Simulation summary

We ran DFT-PBEsol on a sulfur substitutional on arsenic (next to 3 Al and 1 Ga) in GaAl4As5 (Cm, no. 8) (1/15 substitution) and found that its ΔE_sub is 0.13 eV.

When YScAl2N4 (Pmmm) is calculated with DFT-r2SCAN, the formation energy per atom is -1.43 eV/atom.